Calculated properties

## bond scission of adsorbed BCl3 that gives BCl2* and Cl* on molybdenum (321)
r2SCAN+rVV10//rev-vdW-DF2 results
remark: the same calculation in rev-vdW-DF2 missed its lab check; a reactant or product has no intact minimum
activation energy from the adsorbed reactant: 0.02 eV
E_TS relative to the gas-phase reactant: -2.64 eV

## bond scission of adsorbed PH2 that gives PH* and H* on ruthenium (0001)
RPBE//rev-vdW-DF2 results
remark: the saddle is mainly another motion than the bond's breaking
activation energy from the adsorbed reactant: 0.15 eV